CaMg4Sn3 (P4/mmm), Cd substituting for Mg, 25% Cd | LDA | near-Fermi-level density of states (DOS, window half-width ≈ 0.4 eV) 0.305 states/eV per atom